Task: estimate the Boltzmann equation in r2SCAN+U, with Ca's mass set to 157.2 result for CaCu6O8 [No. 225] (temperature: 300, mass of: Ca, mass: 157.2) (remark: without scattering by electrons or spins; metallic, and in good metals electrons carry most of the heat; the lattice part leaves out scattering by electrons, so may be too high).
Answer: average lattice thermal conductivity at 300 K (BTE, r2SCAN+U) with the atomic mass of one element changed 18.46 W/mK, lattice thermal conductivity along the most conductive direction at 300 K from the Boltzmann transport equation (r2SCAN+U, atomic mass of one element changed) 18.46 W/mK, r2SCAN+U BTE phonon thermal conductivity κph in the direction of poorest heat conduction at 300 K, with one element's atomic mass changed 18.46 W/mK, lattice thermal conductivity anisotropy ratio κ_max/κ_min at 300 K (BTE, r2SCAN+U, one element's mass changed) 1.00, mean lattice thermal conductivity κl at 300 K with all elements monoisotopic and one assigned a different mass (Boltzmann transport, r2SCAN with a Hubbard U) 19.09 W/mK and a-axis lattice thermal conductivity at 300 K (BTE, r2SCAN+U, atomic mass of one element modified) 18.46 W/mK

Q: What does Boltzmann equation in r2SCAN+U, with Mn's mass set to 75 give for Mn2FeCr3O8 [No. 166] (temperature: 300, mass of: Mn, mass: 75.0) (remark: without scattering by spins)?
A: The average lattice thermal conductivity at 300 K (BTE, r2SCAN+U) with the atomic mass of one element changed is 24.72 W/mK, the lattice thermal conductivity along the most conductive direction at 300 K from the Boltzmann transport equation (r2SCAN+U, atomic mass of one element changed) is 24.96 W/mK, the r2SCAN+U BTE phonon thermal conductivity κph in the direction of poorest heat conduction at 300 K, with one element's atomic mass changed is 24.23 W/mK, the lattice thermal conductivity anisotropy ratio κ_max/κ_min at 300 K (BTE, r2SCAN+U, one element's mass changed) is 1.03, the mean lattice thermal conductivity κl at 300 K with all elements monoisotopic and one assigned a different mass (Boltzmann transport, r2SCAN with a Hubbard U) is 24.82 W/mK and the a-axis lattice thermal conductivity at 300 K (BTE, r2SCAN+U, atomic mass of one element modified) is 24.96 W/mK.

Task: estimate the Boltzmann equation in r2SCAN+U, with Ag's mass set to 27 result for Ag2CrO2 [No. 164] (temperature: 300, mass of: Ag, mass: 27.0) (remark: without scattering by electrons or spins; metallic, and in good metals electrons carry most of the heat; the lattice part leaves out scattering by electrons, so may be too high).
Answer: average lattice thermal conductivity at 300 K (BTE, r2SCAN+U) with the atomic mass of one element changed 13.85 W/mK, lattice thermal conductivity along the most conductive direction at 300 K from the Boltzmann transport equation (r2SCAN+U, atomic mass of one element changed) 18.16 W/mK, r2SCAN+U BTE phonon thermal conductivity κph in the direction of poorest heat conduction at 300 K, with one element's atomic mass changed 5.22 W/mK, lattice thermal conductivity anisotropy ratio κ_max/κ_min at 300 K (BTE, r2SCAN+U, one element's mass changed) 3.48, mean lattice thermal conductivity κl at 300 K with all elements monoisotopic and one assigned a different mass (Boltzmann transport, r2SCAN with a Hubbard U) 13.95 W/mK and a-axis lattice thermal conductivity at 300 K (BTE, r2SCAN+U, atomic mass of one element modified) 18.16 W/mK

Task: estimate the Boltzmann equation in r2SCAN+U, with Cl's mass set to 195 result for Mn5(AsO4)3Cl [No. 176] (temperature: 300, mass of: Cl, mass: 195.0) (remark: without scattering by spins).
Answer: average lattice thermal conductivity at 300 K (BTE, r2SCAN+U) with the atomic mass of one element changed 2.28 W/mK, lattice thermal conductivity along the most conductive direction at 300 K from the Boltzmann transport equation (r2SCAN+U, atomic mass of one element changed) 3.66 W/mK, r2SCAN+U BTE phonon thermal conductivity κph in the direction of poorest heat conduction at 300 K, with one element's atomic mass changed 1.58 W/mK, lattice thermal conductivity anisotropy ratio κ_max/κ_min at 300 K (BTE, r2SCAN+U, one element's mass changed) 2.31, mean lattice thermal conductivity κl at 300 K with all elements monoisotopic and one assigned a different mass (Boltzmann transport, r2SCAN with a Hubbard U) 2.39 W/mK and a-axis lattice thermal conductivity at 300 K (BTE, r2SCAN+U, atomic mass of one element modified) 1.58 W/mK

Q: What does Boltzmann equation in r2SCAN+U, with Cr's mass set to 192 give for Sr3ScCrO6 [No. 167] (temperature: 300, mass of: Cr, mass: 192.0) (remark: without scattering by spins)?
A: The average lattice thermal conductivity at 300 K (BTE, r2SCAN+U) with the atomic mass of one element changed is 6.80 W/mK, the lattice thermal conductivity along the most conductive direction at 300 K from the Boltzmann transport equation (r2SCAN+U, atomic mass of one element changed) is 9.63 W/mK, the r2SCAN+U BTE phonon thermal conductivity κph in the direction of poorest heat conduction at 300 K, with one element's atomic mass changed is 5.38 W/mK, the lattice thermal conductivity anisotropy ratio κ_max/κ_min at 300 K (BTE, r2SCAN+U, one element's mass changed) is 1.79, the mean lattice thermal conductivity κl at 300 K with all elements monoisotopic and one assigned a different mass (Boltzmann transport, r2SCAN with a Hubbard U) is 6.83 W/mK and the a-axis lattice thermal conductivity at 300 K (BTE, r2SCAN+U, atomic mass of one element modified) is 5.38 W/mK.

Q: What does Boltzmann equation in r2SCAN+U, with Cu's mass set to 16 give for rhombohedral CuFeO2 (temperature: 300, mass of: Cu, mass: 16.0) (remark: without scattering by spins)?
A: The average lattice thermal conductivity at 300 K (BTE, r2SCAN+U) with the atomic mass of one element changed is 24.15 W/mK, the lattice thermal conductivity along the most conductive direction at 300 K from the Boltzmann transport equation (r2SCAN+U, atomic mass of one element changed) is 28.84 W/mK, the r2SCAN+U BTE phonon thermal conductivity κph in the direction of poorest heat conduction at 300 K, with one element's atomic mass changed is 21.81 W/mK, the lattice thermal conductivity anisotropy ratio κ_max/κ_min at 300 K (BTE, r2SCAN+U, one element's mass changed) is 1.32, the mean lattice thermal conductivity κl at 300 K with all elements monoisotopic and one assigned a different mass (Boltzmann transport, r2SCAN with a Hubbard U) is 24.29 W/mK and the a-axis lattice thermal conductivity at 300 K (BTE, r2SCAN+U, atomic mass of one element modified) is 21.81 W/mK.

Q: What does Boltzmann equation in r2SCAN+U+rVV10, with Cl's mass set to 79.9 give for ScCrCl6 [No. 163] (temperature: 300, mass of: Cl, mass: 79.9) (remark: without scattering by spins)?
A: The average lattice thermal conductivity at 300 K (BTE, r2SCAN+U) with the atomic mass of one element changed is 2.41 W/mK, the lattice thermal conductivity along the most conductive direction at 300 K from the Boltzmann transport equation (r2SCAN+U, atomic mass of one element changed) is 3.31 W/mK, the r2SCAN+U BTE phonon thermal conductivity κph in the direction of poorest heat conduction at 300 K, with one element's atomic mass changed is 0.61 W/mK, the lattice thermal conductivity anisotropy ratio κ_max/κ_min at 300 K (BTE, r2SCAN+U, one element's mass changed) is 5.41, the mean lattice thermal conductivity κl at 300 K with all elements monoisotopic and one assigned a different mass (Boltzmann transport, r2SCAN with a Hubbard U) is 2.45 W/mK and the a-axis lattice thermal conductivity at 300 K (BTE, r2SCAN+U, atomic mass of one element modified) is 3.31 W/mK.

Q: What does Boltzmann equation in r2SCAN+U, with O's mass set to 64 give for K2NiO2 [No. 139] (temperature: 300, mass of: O, mass: 64.0) (remark: without scattering by spins)?
A: The average lattice thermal conductivity at 300 K (BTE, r2SCAN+U) with the atomic mass of one element changed is 2.52 W/mK, the lattice thermal conductivity along the most conductive direction at 300 K from the Boltzmann transport equation (r2SCAN+U, atomic mass of one element changed) is 2.64 W/mK, the r2SCAN+U BTE phonon thermal conductivity κph in the direction of poorest heat conduction at 300 K, with one element's atomic mass changed is 2.46 W/mK, the lattice thermal conductivity anisotropy ratio κ_max/κ_min at 300 K (BTE, r2SCAN+U, one element's mass changed) is 1.07, the mean lattice thermal conductivity κl at 300 K with all elements monoisotopic and one assigned a different mass (Boltzmann transport, r2SCAN with a Hubbard U) is 2.53 W/mK and the a-axis lattice thermal conductivity at 300 K (BTE, r2SCAN+U, atomic mass of one element modified) is 2.46 W/mK.

Task: estimate the Boltzmann equation in r2SCAN+U, with Pt's mass set to 58.7 result for PtVO3 [No. 2] (temperature: 300, mass of: Pt, mass: 58.7) (remark: without scattering by spins).
Answer: average lattice thermal conductivity at 300 K (BTE, r2SCAN+U) with the atomic mass of one element changed 9.31 W/mK, lattice thermal conductivity along the most conductive direction at 300 K from the Boltzmann transport equation (r2SCAN+U, atomic mass of one element changed) 12.47 W/mK, r2SCAN+U BTE phonon thermal conductivity κph in the direction of poorest heat conduction at 300 K, with one element's atomic mass changed 4.97 W/mK, lattice thermal conductivity anisotropy ratio κ_max/κ_min at 300 K (BTE, r2SCAN+U, one element's mass changed) 2.51, mean lattice thermal conductivity κl at 300 K with all elements monoisotopic and one assigned a different mass (Boltzmann transport, r2SCAN with a Hubbard U) 9.31 W/mK and a-axis lattice thermal conductivity at 300 K (BTE, r2SCAN+U, atomic mass of one element modified) 10.71 W/mK

Q: What does Boltzmann equation in r2SCAN+U, with Ca's mass set to 65.4 give for Ca2Ni3O8 [No. 12] (temperature: 300, mass of: Ca, mass: 65.4)?
A: The average lattice thermal conductivity at 300 K (BTE, r2SCAN+U) with the atomic mass of one element changed is 17.20 W/mK, the lattice thermal conductivity along the most conductive direction at 300 K from the Boltzmann transport equation (r2SCAN+U, atomic mass of one element changed) is 20.20 W/mK, the r2SCAN+U BTE phonon thermal conductivity κph in the direction of poorest heat conduction at 300 K, with one element's atomic mass changed is 13.82 W/mK, the lattice thermal conductivity anisotropy ratio κ_max/κ_min at 300 K (BTE, r2SCAN+U, one element's mass changed) is 1.46, the mean lattice thermal conductivity κl at 300 K with all elements monoisotopic and one assigned a different mass (Boltzmann transport, r2SCAN with a Hubbard U) is 17.58 W/mK and the average phonon linewidth-to-frequency ratio at 300 K from the r2SCAN+U Boltzmann transport equation with the mass of one element modified is 0.67 %.

Task: estimate the Boltzmann equation in r2SCAN+U, with Ba's mass set to 40 result for BaTbCuO2(BO3) [P4bm] (temperature: 300, mass of: Ba, mass: 40.0) (remark: without scattering by spins).
Answer: average lattice thermal conductivity at 300 K (BTE, r2SCAN+U) with the atomic mass of one element changed 3.54 W/mK, lattice thermal conductivity along the most conductive direction at 300 K from the Boltzmann transport equation (r2SCAN+U, atomic mass of one element changed) 4.40 W/mK, r2SCAN+U BTE phonon thermal conductivity κph in the direction of poorest heat conduction at 300 K, with one element's atomic mass changed 1.81 W/mK, lattice thermal conductivity anisotropy ratio κ_max/κ_min at 300 K (BTE, r2SCAN+U, one element's mass changed) 2.43, mean lattice thermal conductivity κl at 300 K with all elements monoisotopic and one assigned a different mass (Boltzmann transport, r2SCAN with a Hubbard U) 3.57 W/mK and a-axis lattice thermal conductivity at 300 K (BTE, r2SCAN+U, atomic mass of one element modified) 4.40 W/mK

Q: What does Boltzmann equation in r2SCAN+U, with Bi's mass set to 54.5 give for Bi2NiO6 [No. 136] (temperature: 300, grain: 20, mass of: Bi, mass: 54.5) (remark: without scattering by spins)?
A: The average lattice thermal conductivity at 300 K (BTE, r2SCAN+U) with the atomic mass of one element changed is 13.59 W/mK, the lattice thermal conductivity along the most conductive direction at 300 K from the Boltzmann transport equation (r2SCAN+U, atomic mass of one element changed) is 15.49 W/mK, the r2SCAN+U BTE phonon thermal conductivity κph in the direction of poorest heat conduction at 300 K, with one element's atomic mass changed is 12.65 W/mK, the lattice thermal conductivity anisotropy ratio κ_max/κ_min at 300 K (BTE, r2SCAN+U, one element's mass changed) is 1.23, the mean lattice thermal conductivity κl at 300 K with all elements monoisotopic and one assigned a different mass (Boltzmann transport, r2SCAN with a Hubbard U) is 13.73 W/mK and the a-axis lattice thermal conductivity at 300 K (BTE, r2SCAN+U, atomic mass of one element modified) is 12.65 W/mK.

Task: estimate the Boltzmann equation in r2SCAN+U, with Na's mass set to 108 result for Na2Mn3O7 [No. 2] (temperature: 300, grain: 50, mass of: Na, mass: 108.0) (remark: without scattering by spins).
Answer: average lattice thermal conductivity at 300 K (BTE, r2SCAN+U) with the atomic mass of one element changed 3.99 W/mK, lattice thermal conductivity along the most conductive direction at 300 K from the Boltzmann transport equation (r2SCAN+U, atomic mass of one element changed) 5.13 W/mK, r2SCAN+U BTE phonon thermal conductivity κph in the direction of poorest heat conduction at 300 K, with one element's atomic mass changed 2.36 W/mK, lattice thermal conductivity anisotropy ratio κ_max/κ_min at 300 K (BTE, r2SCAN+U, one element's mass changed) 2.17, mean lattice thermal conductivity κl at 300 K with all elements monoisotopic and one assigned a different mass (Boltzmann transport, r2SCAN with a Hubbard U) 4.00 W/mK and a-axis lattice thermal conductivity at 300 K (BTE, r2SCAN+U, atomic mass of one element modified) 3.13 W/mK

Q: What does Boltzmann equation in r2SCAN+U, with Bi's mass set to 65 give for BiNiO(AsO4) [No. 2] (temperature: 300, mass of: Bi, mass: 65.0) (remark: without scattering by spins)?
A: The average lattice thermal conductivity at 300 K (BTE, r2SCAN+U) with the atomic mass of one element changed is 5.95 W/mK, the lattice thermal conductivity along the most conductive direction at 300 K from the Boltzmann transport equation (r2SCAN+U, atomic mass of one element changed) is 7.04 W/mK, the r2SCAN+U BTE phonon thermal conductivity κph in the direction of poorest heat conduction at 300 K, with one element's atomic mass changed is 4.55 W/mK, the lattice thermal conductivity anisotropy ratio κ_max/κ_min at 300 K (BTE, r2SCAN+U, one element's mass changed) is 1.55, the mean lattice thermal conductivity κl at 300 K with all elements monoisotopic and one assigned a different mass (Boltzmann transport, r2SCAN with a Hubbard U) is 5.96 W/mK and the a-axis lattice thermal conductivity at 300 K (BTE, r2SCAN+U, atomic mass of one element modified) is 6.71 W/mK.